Calculated properties

Compound & Symmetry & Case & Theory & Net moment [μB per atom] & measured \\
\hline
bismuth ferrite & R3c & +1% biaxial strain in the (10-10) plane & DFT (LDA) & 0.54 & BiFeO3 (perovskite): saturation moment per atom 0.01 μB (in a saturating field, 5 K, weak ferromagnetism of canted antiferromagnet, epitaxial film, SQUID magnetometry) \\
CsBaFeO$_3$ & Cmce & - & PBE+U & 0.00 & - \\
trigonal ReVS4 & #164 & (0001)-plane biaxial strain: +0.5% & optB88-vdW & 0.10 & - \\
CoV2RuO6 & R3 & - & DFT (PBEsol) & 0.30 & - \\